{"formula": "indium on the hafnium site near the interface of a-HfO2 on a-InGa3Zn2O8", "case": "2.2 Å into the amorphous HfO2 from interface 2, at a site bonded to 6 O", "xc": "r²SCAN", "remark": "one site in one model; shallow levels aren't counted", "stable charge with the Fermi level at the VBM of amorphous InGa3Zn2O8 [e]": 0.00, "stable charge with the Fermi level at the CBM of amorphous InGa3Zn2O8 [e]": -1}